Computed values

Formula	Symmetry	Method	Neel temperature [K]	Mean field temperature [K]	Curie Weiss temperature [K]	Magnon bandwidth [meV]	Fastest magnon speed [km/s]
Y2Fe2Al2C	C2/m	r2SCAN	473	964	153	280	46